DFT results

monoclinic Al₃GaC₃ [Pm, No. 6]; hybrid DFT (HSE06) (remark: doubtful: it includes the strain energy of another functional's geometry); mixing enthalpy with respect to R3̄m Al₄C₃ and R3̄m Ga₄C₃: 5.772 meV/atom
monoclinic Al₃Ga₅C₆ [Pm, No. 6]; r²SCAN0 (remark: doubtful: it includes the strain energy of another functional's geometry); mixing enthalpy with respect to R3̄m Al₄C₃ and R3̄m Ga₄C₃: 8.797 meV/atom